DFT results

Li₅Ag₄Sb₃ (lithium silver antimonide) (space group I4̄m2); r²SCAN; formation energy from the elements -0.4 eV atom⁻¹
Cr₂SiO₅ (space group P1̄); r²SCAN; formation energy from the elements -2.6 eV atom⁻¹
Rb₁₀O (rubidium oxide) (space group P4/m), spin-restricted; r²SCAN; formation energy from the elements -0.3 eV atom⁻¹
SrSn₂ intermetallic (space group P3̄m1); r²SCAN; formation energy from the elements -0.6 eV atom⁻¹
In₄Bi₃ intermetallic (space group I4̄3d); r²SCAN; formation energy from the elements 0.0 eV atom⁻¹
Ni₂MnS₃ (nickel manganese sulfide) (space group R3̄c); r²SCAN; formation energy from the elements -0.7 eV atom⁻¹
VRe₄N₃ (vanadium rhenium nitride) (space group P6₃/mmc); r²SCAN; formation energy from the elements -0.4 eV atom⁻¹
Cs4Mg7In2Sn2Sb12 (space group P23); r²SCAN+rVV10; formation energy from the elements -0.4 eV atom⁻¹
Mo₂RuAl₄B₂ (molybdenum ruthenium aluminum boride) (space group Pmmn); r²SCAN; formation energy from the elements -0.6 eV atom⁻¹
beryllium (space group R3̄m); vdW-DF3-opt2; formation energy from the elements 0.0 eV atom⁻¹
YScO₂S (space group P3m1); r²SCAN; formation energy from the elements -3.4 eV atom⁻¹
Sn2GeO6 (space group P42/mnm); r²SCAN; formation energy from the elements -1.8 eV atom⁻¹